Calculations on In5As2Sb3 [Cm] with vdW-DF2 (remark: doubtful: it includes the strain energy of another functional's geometry) yield a formation energy of -0.09 eV per atom.